First-principles data

Formula & Space group & Method & Result \\
\hline
MgZrNiCu & F-43m & DFT-r2SCAN & nearest neighbours (Mg–Ni) 2.72 Å; nearest neighbours (Zr–Cu) 2.72 Å \\
K₃BiSc₂Se₆ & C2/m & r2SCAN+rVV10 & nearest neighbours (Sc–Se) 2.75 Å; nearest neighbours (Bi–Se) 2.91 Å; nearest neighbours (K–Se) 3.16 Å \\